Computed values

Crystal & Space group & Functional & Result \\
\hline
Y-Nb-Sn compound YNb$_{6}$Sn$_{6}$ & P6/mmm, No. 191 & r2SCAN meta-GGA & states at Fermi level with spin-orbit coupling 0.17 per eV per atom \\
strontium scandium bismuth sulfide (Sr$_{2}$Sc$_{2}$Bi$_{2}$S) & I4/mmm, No. 139 & r2SCAN+rVV10 & states at Fermi level with spin-orbit coupling 0.70 per eV per atom \\
Nb-Pd-Pt compound NbPd$_{2}$Pt$_{3}$ & P2$_{1}$/m, No. 11 & r2SCAN meta-GGA & states at Fermi level with spin-orbit coupling 0.56 per eV per atom \\
silver chromium iodide (AgCrI$_{4}$) & C2/m, No. 12 & r2SCAN+U+rVV10 & states at Fermi level with spin-orbit coupling 0.14 per eV per atom \\
actinium nickel manganese oxide (Ac$_{3}$Ni$_{2}$MnO$_{9}$) & P$\bar{3}$m1, No. 164 & r2SCAN+U & states at Fermi level with spin-orbit coupling 0.07 per eV per atom \\
hafnium copper telluride (Hf$_{6}$CuTe$_{2}$) & P$\bar{6}$2m, No. 189 & r2SCAN meta-GGA & states at Fermi level with spin-orbit coupling 0.40 per eV per atom \\
francium lithium ytterbium iodide (Fr$_{2}$LiYbI$_{6}$) & Fm$\bar{3}$m, No. 225 & r2SCAN+rVV10 & states at Fermi level with spin-orbit coupling 0.73 per eV per atom \\
calcium platinum phosphide (CaPt$_{5}$P) & P4/mmm, No. 123 & r2SCAN meta-GGA & states at Fermi level with spin-orbit coupling 0.35 per eV per atom; cohesive energy with spin-orbit coupling 5.06 eV/atom \\